Computed values

Compound; Space group; System; Functional; Remark; Result
Co(HSeO₃)₂·2H₂O; P2₁/c; -; r2SCAN+U+rVV10 and HSE06; -; static relative permittivity 5.7
gallium vanadium oxide Ga₄VO₈; C2/m; -; r2SCAN+U; -; "shortest Ga–O bond length 1.82 Å; shortest V–O bond length 1.87 Å"
MgIn2P2; P63/mmc; -; r2SCAN meta-GGA; -; "root-mean-square displacement of Mg along one axis at 298 K 0.125 Å; root-mean-square displacement of In along one axis at 298 K 0.106 Å; root-mean-square displacement of P along one axis at 298 K 0.104 Å"
chromium molybdenum oxide CrMoO₄; I4₁md; -; r2SCAN+U; without LO-TO splitting; highest optical phonon frequency at Γ 792 cm⁻¹
CsNiBr3; P63/mmc; -; r2SCAN+U+rVV10; -; "mean on-site interatomic force constant (IFC) for Cs 24 N/m; mean on-site interatomic force constant (IFC) for Ni 94 N/m; mean on-site interatomic force constant (IFC) for Br 61 N/m"
lithium calcium manganese nitride Li₃CaMnN₃; R3̄; -; r2SCAN meta-GGA; -; "energy above the ground-state hull 0.0 meV/atom; cohesive energy of the solid 3.86 eV atom⁻¹; theoretical density 3.04 g/cm3"
Ba-Pt compound BaPt; P6₃/mmc; -; r2SCAN meta-GGA; -; Raman shift Δν̃ of the most intense peak 89 cm⁻¹
AgZnGaSe3; Cm; electrons; HSE06 with spin–orbit coupling; -; "Seebeck coefficient at 300 K and a carrier concentration of 1e+18 cm⁻³ -232 μV/K; Seebeck coefficient at 300 K and a carrier concentration of 1e+19 cm⁻³ -82 μV/K; Seebeck coefficient at 300 K and a carrier concentration of 1e+20 cm⁻³ -23 μV/K"
quartz-type AlAsO₄; -; negative charge carriers (e⁻); HSE06 with spin–orbit coupling; -; "largest ratio of power factor to scattering time at 300 K 2.9 ×10¹⁰ W/(m K² s); largest ratio of power factor to scattering time at 600 K 8.1 ×10¹⁰ W/(m K² s); largest ratio of power factor to scattering time at 900 K 14 ×10¹⁰ W/(m K² s)"
Mn₃OF₅; C2/m; -; r2SCAN+U; -; "maximum phonon frequency 627 cm⁻¹; phonon band center 269 cm⁻¹; Debye temperature from the mean lattice vibrational frequency 515 K; widest phononic band gap 57 cm⁻¹; zero-point energy 49.9 meV/atom; specific isochoric heat capacity cv at T = 298 K 0.695 kJ/(kg K)"
niobium oxide Nb₂O₃; C2/c; hole carriers; HSE06 with spin–orbit coupling; -; "Seebeck coefficient at 600 K and a carrier concentration of 1e+18 cm⁻³ -2 μV/K; Seebeck coefficient at 600 K and a carrier concentration of 1e+19 cm⁻³ -2 μV/K; Seebeck coefficient at 600 K and a carrier concentration of 1e+20 cm⁻³ -2 μV/K; Seebeck coefficient at 600 K and a carrier concentration of 1e+21 cm⁻³ 0 μV/K"
ScNbNi2Sn2; R3m; -; r2SCAN meta-GGA; -; "ν of the strongest IR band 250 cm⁻¹; maximum IR mode intensity 834 km/mol; infrared intensity sum 2121 km/mol; highest infrared-active longitudinal optical mode frequency 280 cm⁻¹"